Computed values

Mg3InLa2PtLi [Cm] by HSE06 (remark: doubtful: it includes the strain energy of another functional's geometry) → energy of mixing from Mg4La2PtLi and In4La2PtLi in the Amm2 structure -10.78 meV/atom